Hartree-Fock run on Al5 As2 Ga1 Sb4 (P3m1, No. 156) finished: calculated widest gap near the Fermi level = 6.129 eV, calculated gap between filled and empty levels = 6.129 eV
DFT (PBEsol) run on Cs1 Hg1 Na1 Te2 (100) surface (I-4m2, No. 119), 4.8 Å thick film finished: surface energy = 0.20 J/m2